Calculated properties

[r²SCAN+rVV10] Mg-doped antipolar o-ZrO2 (Pbca), Mg on 3.12% of cation sites, 1.56% compensating and 1.56% uncompensated V_O as fractions of O sites, zero pressure, one Zr31MgO62 SQS: mean Bader charge of Mg = 1.77 e, mean Bader charge of Zr = 2.65 e, mean Bader charge of O = -1.35 e
[r²SCAN] N on Si's site with added H near the interface of pseudomorphic Si0.75Ge0.25 on Si(001), 0.3 angstroms inside the Si0.75Ge0.25 from interface 1 (remark: one site in one model; shallow levels aren't counted; the passivant doesn't stay bonded at the defect): stable charge across the gap of Si0.75Ge0.25 = 0.00 e
[r²SCAN+rVV10] monoclinic arsenic(III) telluride, Mn in an interstitial position (Mn_i) (remark: a lower state may be missing): unpaired electrons (charge +2) = 5, unpaired electrons (charge 0) = 5, local moment on the Mn atom (charge +2, in its PAW sphere) = 4.24 μB, local moment on the Mn atom (charge 0, in its PAW sphere) = 4.16 μB
[HSE06 on r²SCAN geometries] extra W atom in fluorosilicate glass (SiOF) with 7% F, EF = E_CBM − Eg/2 (remark: not checked against measurements; the glass is a bond-switching model; no lower charge was tried): most stable charge state = 1 e
[r²SCAN] zirconium monocarbide in Fm-3m, (210) face, C atom 0.90 Å beneath the outermost atom of a slab with a stepped cut, thickness 15.8 Å, in-plane cell 4.71 Å × 10.54 Å: Bader charge = -1.93 e, shortest C-Zr distance = 2.177 Å
[G0W0@ωB97X-D3(BJ)//ωB97X-D3(BJ)] gaseous CHF2CF2CH2F, name: 1,1,2,2,3-pentafluoropropane: binding energy of occupied level 1 (counted from the highest, with levels of like energy grouped) = 12.9 eV, binding energy of occupied level 2 (counted from the highest, with levels of like energy grouped) = 14.1 eV, binding energy of occupied level 3 (counted from the highest, with levels of like energy grouped) = 14.5 eV, binding energy of occupied level 4 (counted from the highest, with levels of like energy grouped) = 15.4 eV, binding energy of occupied level 5 (counted from the highest, with levels of like energy grouped) = 15.6 eV, binding energy of occupied level 6 (counted from the highest, with levels of like energy grouped) = 16.3 eV
[r²SCAN with semicore states] a-Ga-Zn-O (cation ratio Ga:Zn = 1:1), O atom (bonded to 2 Ga and 1 Zn at 1.83 to 1.97 Å), defect-free quenched configuration #7 (remark: such values missed their lab check; a learned potential made the glass): quadrupole coupling C_Q of ¹⁷O = 5.78 MHz
[rev-vdW-DF2] H adatom on N-precovered, Si-terminated TaSi2(10-12) (7.9 N/nm²), 1.53 nm² of surface per periodic cell (remark: this method missed its lab check on clean surfaces; the surface itself rearranges; the search may have missed a lower arrangement of the layer; may include a further rebuilding of the surface): formation energy (against H2(g)) = -1.20 eV, change in adsorption energy from the clean surface (positive if weaker) = -0.84 eV